Computed values

Compound  Case  Method  Remark  Result
scission of surface-bound Mo(PF3)2 into surface-bound Mo(PF3) and PF3 on Mo(110)  -  r2SCAN+rVV10//rev-vdW-DF2  the same calculation in rev-vdW-DF2 missed its lab check; only an estimate, as no saddle converged  reaction barrier measured from the adsorbed reactant 0.46 eV
decomposition of adsorbed BH2N(C(CH3)(NCH3))(CH3) to adsorbed N,N'-dimethylacetamidinate and adsorbed BH2 over Ru(0001)  Me-amd: N,N'-dimethylacetamidinate  RPBE//rev-vdW-DF2  -  reaction barrier measured from the adsorbed reactant 0.70 eV; transition-state energy referenced to the vapour-phase reactant -0.64 eV